Computed values

r2SCAN+rVV10 run on phosphorus (Cmce), orthorhombic black phosphorus, a < c < b setting, relaxed uniaxial [010] tension finished: interatomic distance for the most elongated P–P neighbor pair under 0% tensile strain = 2.249 Å, interatomic distance for the most elongated P–P neighbor pair under 1% tensile strain = 2.251 Å, interatomic distance for the most elongated P–P neighbor pair under 2.5% tensile strain = 2.252 Å, interatomic distance for the most elongated P–P neighbor pair under 5% tensile strain = 2.254 Å